Simulation summary

## TaNi7 (C2/m, no. 12), nonmagnetic calculation
vdW-DF2 results
remark: doubtful: it includes the strain energy of another functional's geometry
energy with respect to the ferromagnetically initialized state: 6.97 meV per Ni atom

## In3IrO6 (R-3)
GW (G0W0@r2SCAN) results
calculated Eg (direct): 1.208 eV